Computed values

Q: What does r²SCAN+rVV10 give for a rhombohedral Ga2O3(01-12)/rhombohedral Al2O3(01-12) stack, coincidence cell 2?
A: The ideal work of adhesion is 4.04 J/m², the d_min across the interface is 1.86 angstrom and the interface dipole barrier is 0.20 eV.

Task: estimate the r²SCAN+rVV10 result for the interface between CuAu(101) and CoSi2(111).
Answer: separation work 2.82 J/m², work of adhesion (capped at twice the metal surface energy) 2.81 J/m² and vertical distance across the interface 1.91 angstrom

Q: What does r²SCAN+rVV10 give for P42/mnm IrO2(101) on Cmc21 Al4CO4(010)?
A: The minimum atom–atom distance between film and substrate is 1.77 angstrom and the potential step due to the interface dipole is 0.31 eV.

Q: What does r2SCAN meta-GGA give for Pt_W substitutional defect at the interface between WSi2(110) and Si(111) (1.95×10¹⁴ per cm²) (remark: another sort of site lies lower; a lone dopant may differ; an idealized interface; this method failed its lab check)?
A: The Schottky barrier height change for electrons relative to the clean interface is 0.01 eV.

Task: estimate the r²SCAN with HSE06 band edges result for SiGe(110) contacted by NbPd3 (remark: this method failed its lab check).
Answer: electron Schottky barrier 0.68 eV and hole Schottky barrier 0.36 eV

Q: What does r²SCAN with hybrid band edges give for amorphous AlN on 3C-SiC (remark: a learned potential made the glass; this method failed its lab check)?
A: The CBO (insulator − the semiconductor) is 1.843 eV and the VBO (semiconductor − the insulator) is -0.426 eV.
As measured, the interface of AlN with SiC has a valence band offset of 1.4 eV (in size, (0001) face). As measured, the interface of SiC with AlN has a conduction band offset of 1.7 eV (AlN's edge is the higher, SiC is the 4H polytype).

Task: estimate the r²SCAN+rVV10 result for a hexagonal Ti2AlC(0001)/tetragonal MgGeP2(110) stack (remark: this method failed a lab check: work of separation).
Answer: ideal work of separation (W_sep) 3.33 J/m²

Q: What does r²SCAN+rVV10 give for Fm-3m Cu(111) on R-3c Ga2O3(0001) (remark: this method failed a lab check: work of separation)?
A: The ideal work of separation (W_sep) is 1.28 J/m².